CoNiAs2 (space group P-3m1), -1.6% uniaxial strain along [11-20]
functional: PW91
density of states within about 0.2 eV of the Fermi level: 0.673 states/eV per atom
mean Fermi velocity: 4.339 10⁵ m/s

tetragonal Ni4MnCo2Fe (space group P-4m2)
functional: LDA (VWN)
density of states within about 0.2 eV of the Fermi level: 1.120 states/eV per atom
spin polarisation near the Fermi level: -1.39 %
largest spin moment on one atom: 2.640 μB

cubic TaLi3Te4 (space group Pm-3m)
functional: WC
density of states within about 0.2 eV of the Fermi level: 0.990 states/eV per atom

cubic NbPbO3 (space group Pm-3m), same cell size and shape as CaNbO3
functional: GGA-PBEsol
density of states within about 0.2 eV of the Fermi level: 0.361 states/eV per atom

Co2Ni2SiGe3 (space group Pm), on the lattice of Pd2Ni2SiGe3
functional: GGA-PBEsol
density of states within about 0.2 eV of the Fermi level: 0.519 states/eV per atom

VWTe4, sheet
functional: r²SCAN
density of states within about 0.2 eV of the Fermi level: 0.419 states/eV per atom

WNCl, sheet
functional: MS2
density of states within about 0.2 eV of the Fermi level: 0.479 states/eV per atom

orthorhombic ordered Ta0.5Nb0.5O2 (space group Cmmm)
functional: r²SCAN
density of states within about 0.2 eV of the Fermi level: 0.473 states/eV per atom